Calculated properties

| crystal | case | functional | remark | result |
|---|---|---|---|---|
| 3R-MoS2 | cobalt atom occupying a molybdenum lattice site (Co_Mo) | DD-RSH-CAM | less sure for a partly filled d or f shell; this method missed its lab check | transition level below conduction band (-1/-2) 0.50 eV |
| N-for-O substitution in amorphous Ga-Zn oxide with 1 Ga to every 1 Zn | on a host O site, original nearest neighbours Ga (1.86 Å), Ga (1.87 Å) and Zn (1.93 Å) | DD-PBE0 | a learned potential made the glass; not checked against measurements, and a related check on crystals missed; a single hole may be bound too weakly; one site in one model | transition level below conduction band (+1/0) 2.67 eV; transition level below conduction band (0/-1) 1.77 eV; transition level above valence band (+1/0) 1.75 eV; transition level above valence band (0/-1) 2.65 eV |